formula & space group & case & functional & remark & result \\
\hline
aluminum arsenide & - & O$_{As}$ & r2SCAN & this charge state isn't settled & distance from the O atom to its nearest neighbour, Al (charge +1) 1.95 Å; displacement of the O atom from the lattice site (charge +1) 0.57 Å; distance from the O atom to its nearest neighbour, Al (charge 0) 1.93 Å; displacement of the O atom from the lattice site (charge 0) 0.64 Å; distance from the O atom to its nearest neighbour, Al (charge -1) 1.86 Å; displacement of the O atom from the lattice site (charge -1) 0.83 Å \\
B3 aluminum phosphide & - & O$_{P}$ & DD-RSH-CAM & - & distance from the O atom to its nearest neighbour, Al (charge +1) 1.94 Å; displacement of the O atom from the lattice site (charge +1) 0.50 Å; distance from the O atom to its nearest neighbour, Al (charge 0) 1.90 Å; displacement of the O atom from the lattice site (charge 0) 0.60 Å; distance from the O atom to its nearest neighbour, Al (charge -1) 1.83 Å; displacement of the O atom from the lattice site (charge -1) 0.80 Å \\
Al$_7$BN$_8$ & Cm, No. 8 & O$_{i}$, ordered alloy & DD-RSH-CAM & - & distance from the O atom to its nearest neighbour, Al (charge -2) 1.95 Å \\